With MS-B86bl, we obtain for Ti4MoBi in No. 12 a computed E_gap of 0.00 eV.
With PBEsol, we obtain for Cs3RbBi4H4 in P1 a mean Rb–neighbor distance (3 nearest neighbors) of 3.342 Å.
With r²SCAN, we obtain for Hf substituting for Te (6-fold site) in Te4O9 in No. 148 (1 in 16) a total spin moment ms of the cell of 2 μ_B and a largest atomic spin magnetic moment of 0.154 μ_B.
With HSE06+D3(BJ), we obtain for Sn substituting for In (site 1 of 4) in In2SeS in P63mc (1 in 24) (remark: doubtful: the k-mesh, or the interpolation on it, may be too coarse) a total spin moment ms of the cell of 0.500 μ_B and a largest atomic spin magnetic moment of 0.097 μ_B.